Simulation summary

Crystal; Case; Theory; Result
[Ce(C₄H₄O₆)(OH)(H₂O)₄]⁺ in aqueous solution; "dodecahedral, singlet, ligand bound by 1 alcohol OH and 2 carboxyl O, protonated at alcohol O and coordinated alcohol O; ligand, in any protonation state: L-tartrate"; B3LYP-D4/C-PCM with no outer waters; "length of the O–H bond to the most positive H atom 0.971 angstrom; vibrational zero-point energy 520.2 kJ mol⁻¹; coordination number of cerium 8"
[Ru(C₂H₇NO)(OH)(H₂O)₄]⁺ in aqueous solution; "octahedral, singlet, ligand bound by 1 amine N, protonated at alcohol O; ligand, in any protonation state: ethanolamine"; B3LYP-D4/C-PCM with no outer waters; "length of the O–H bond to the most positive H atom 0.972 angstrom; vibrational zero-point energy 566.8 kJ mol⁻¹; coordination number of ruthenium 6"
[Cu(C₅H₁₀NO₂S)(H₂O)₂] (solvent: water); "distorted tetrahedral, singlet, ligand bound by 1 amine N and 1 thioether S; ligand, in any protonation state: L-methioninate"; B3LYP-D4/C-PCM with no outer waters; "length of the O–H bond to the most positive H atom 0.970 angstrom; vibrational zero-point energy 534.8 kJ mol⁻¹; coordination number of copper 4"
aqueous [PtI(H2O)3]⁺; square planar, singlet; B3LYP-D4/C-PCM with no outer waters; "length of the O–H bond to the most positive H atom 0.976 angstrom; vibrational zero-point energy 204.6 kJ mol⁻¹; coordination number of platinum 4"
[Mn(C₄H₄O₆)(H₂O)₄]⁺ in aqueous solution; "octahedral, quintet, ligand bound by 1 alcohol O and 1 carboxyl O, protonated at alcohol O and carboxyl O; ligand, in any protonation state: L-tartrate"; B3LYP-D4/C-PCM with no outer waters; "length of the O–H bond to the most positive H atom 0.973 angstrom; vibrational zero-point energy 503.4 kJ mol⁻¹; coordination number of manganese 6"
[Cd(C₂H₈N₂)₂(H₂O)₂]²⁺ dissolved in water; "distorted octahedral, singlet, ligand bound by 4 amine N; ligand, in any protonation state: ethylenediamine"; B3LYP-D4/C-PCM with no outer waters; "length of the O–H bond to the most positive H atom 0.971 angstrom; vibrational zero-point energy 721.6 kJ mol⁻¹; coordination number of cadmium 6"
[ScF₃(OH)(H₂O)₂]⁻ dissolved in water; distorted coordination octahedron, total spin 0; B3LYP-D4/C-PCM with no outer waters; "length of the O–H bond to the most positive H atom 0.970 angstrom; vibrational zero-point energy 167.5 kJ mol⁻¹; coordination number of scandium 6"
[Hg(C₂O₄)₂(H₂O)₂]2- (solvent: water); "distorted square pyramidal, singlet, ligand bound by 3 carboxyl O; ligand, in any protonation state: oxalate"; B3LYP-D4/C-PCM with no outer waters; "length of the O–H bond to the most positive H atom 0.971 angstrom; vibrational zero-point energy 251.3 kJ mol⁻¹; coordination number of mercury 5"
[Mn(C₂O₄)(OH)(H₂O)₃]⁻ dissolved in water; "octahedral, sextet, ligand bound by 2 carboxyl O; ligand, in any protonation state: oxalate"; B3LYP-D4/C-PCM with no outer waters; "length of the O–H bond to the most positive H atom 0.971 angstrom; vibrational zero-point energy 282.1 kJ mol⁻¹; coordination number of manganese 6"
[CeF₂(H₂O)₇]²⁺ dissolved in water; tricapped trigonal prismatic, singlet; B3LYP-D4/C-PCM with no outer waters; "length of the O–H bond to the most positive H atom 0.972 angstrom; vibrational zero-point energy 455.7 kJ mol⁻¹; coordination number of cerium 9"
[Sc(C₆H₄O₂)₂(H₂O)₂]⁻ dissolved in water; "distorted octahedral, singlet, ligand bound by 4 phenolic O; ligand, in any protonation state: catecholate"; B3LYP-D4/C-PCM with no outer waters; "length of the O–H bond to the most positive H atom 0.971 angstrom; vibrational zero-point energy 578.1 kJ mol⁻¹; coordination number of scandium 6"
aqueous [Rh(NH3)5(H2O)]³⁺; octahedral, singlet; B3LYP-D4/C-PCM with no outer waters; "length of the O–H bond to the most positive H atom 0.973 angstrom; vibrational zero-point energy 592.0 kJ mol⁻¹; coordination number of rhodium 6"